First-principles data

According to WC, rhombohedral BaPdAgZn (R3m, #160) has a N(E) within ~0.2 eV of E_F of 0.428 states/eV per atom and an average electron speed at the Fermi level of 5.727 10⁵ m/s.
At the PBEsol level, tetragonal Y2SiS (P4/mmm, #123) (lattice fixed to that of Y2SiSe) shows a N(E) within ~0.2 eV of E_F of 0.205 states/eV per atom and an average electron speed at the Fermi level of 5.547 10⁵ m/s.
According to PBEsol, triclinic BeZn3Cd2S4Se2 (P1, #1) has an average ε_∞ of 6.459 and a n_∞ (orientational average) of 2.541.
At the evGW0@r2SCAN level, CuAgGa2S2Se2 (P1) (on the lattice of CuAgIn2S2Se2) shows a calculated energy gap of 0.70 eV.